Simulation summary

Task: estimate the r2SCAN ΔSCF on r2SCAN+rVV10 geometries result for a surface Zr atom (bonded to 6 O, and to F of the adsorbate; 0.8 Å below the adsorbate-free surface's top heavy atom) beside intact adsorbed HF on bare ($\bar{1}$11) surface of monoclinic ZrO$_2$ (coverage 0.75 per nm²) (remark: its lab check passed, but had no case like this; its calibration, in a metal, may not carry over; at best metastable, as a reacted form is lower; less sure for a transition metal in a compound).
Answer: Zr 3d5/2 core ionization energy (relative to the vacuum level of the surface with no adsorbate, calibrated using one experimental peak) 186.81 eV